Calculated properties

## WRb2Br2F4 (I4/mmm)
r2SCAN+U+rVV10 results
abs(m_spin) on W (SOC): 0.86 μB

## PuBaNa2Cl8 (P2/m)
r2SCAN+rVV10 results
abs(m_spin) on Pu (SOC): 3.79 μB
total spin magnetization with SOC: 3.85 μB per formula unit

## Hf2CuZn (Fm-3m)
DFT-r2SCAN results
abs(m_spin) on Hf (SOC): 0.26 μB
total spin magnetization with SOC: 0.99 μB per formula unit

## TiMgI4 (P2/m)
r2SCAN+U+rVV10 results
abs(m_spin) on Ti (SOC): 1.69 μB

## CoCu2LaRa2O7 (Pmmm)
r2SCAN+U results
abs(m_spin) on Cu (SOC): 0.58 μB
abs(m_spin) on Co (SOC): 1.70 μB

## NpLa3Cs4S8 (R-3m)
r2SCAN+rVV10 results
abs(m_spin) on Np (SOC): 3.53 μB
total spin magnetization with SOC: 3.87 μB per formula unit

## MoPaCeO6 (P-31c)
r2SCAN+U results
abs(m_spin) on Ce (SOC): 0.24 μB
abs(m_spin) on Mo (SOC): 1.63 μB
total spin magnetization with SOC: 2.99 μB per formula unit

## OsPb2KO6 (P2_1/c)
DFT-r2SCAN results
abs(m_spin) on Os (SOC): 0.43 μB
total spin magnetization with SOC: 0.92 μB per formula unit

## ZnPt5Ti4 (P4/mmm)
DFT-r2SCAN results
abs(m_spin) on Ti (SOC): 0.57 μB

## NiBiSr2O6 (I4/m)
r2SCAN+U results
abs(m_spin) on Ni (SOC): 1.07 μB
total spin magnetization with SOC: 1.00 μB per formula unit

## PaGeMoO6 (P-31c)
r2SCAN+U results
abs(m_spin) on Mo (SOC): 1.82 μB

## Fe3Ta7B8 (P6/mmm)
DFT-r2SCAN results
abs(m_spin) on Fe (SOC): 2.11 μB
total spin magnetization with SOC: 2.04 μB per formula unit

## TiULaO6 (P-31c)
r2SCAN+U results
abs(m_spin) on U (SOC): 0.83 μB
total spin magnetization with SOC: 0.93 μB per formula unit

## Mg2BiO4 (Fd-3m)
DFT-r2SCAN results
abs(m_spin) on O (SOC): 0.16 μB

## TlPuO3(SeO3) (P1)
r2SCAN+U results
abs(m_spin) on Pu (SOC): 1.01 μB

## PuSO7Te (P2_1/c)
r2SCAN+rVV10 results
abs(m_spin) on Pu (SOC): 3.29 μB
total spin magnetization with SOC: 3.85 μB per formula unit

## OsAg3Na2O6 (C2/m)
DFT-r2SCAN results
abs(m_spin) on Os (SOC): 0.30 μB

## V2AmGdO8 (I-4m2)
DFT-r2SCAN results
abs(m_spin) on Gd (SOC): 6.85 μB
abs(m_spin) on Am (SOC): 5.21 μB

## TaFeMn2O6 (R3)
r2SCAN+U results
abs(m_spin) on Mn (SOC): 4.15 μB
abs(m_spin) on Fe (SOC): 3.94 μB

## AmRa2B6O12 (R-3)
DFT-r2SCAN results
abs(m_spin) on Am (SOC): 6.08 μB
total spin magnetization with SOC: 6.83 μB per formula unit

## CaFe2CmO6 (P-1)
r2SCAN+U results
Cm-site μ_spin magnitude (incl. SO coupling): 6.18 μB

## TlMnCrS3 (P21/m)
DFT-r2SCAN results
abs(m_spin) on Mn (SOC): 3.81 μB
abs(m_spin) on Cr (SOC): 2.72 μB

## OsSe2Br12 (C2/m)
r2SCAN+rVV10 results
abs(m_spin) on Os (SOC): 1.10 μB

## NaAgNpCl6 (P-31c)
r2SCAN+rVV10 results
abs(m_spin) on Np (SOC): 2.73 μB
total spin magnetization with SOC: 2.87 μB per formula unit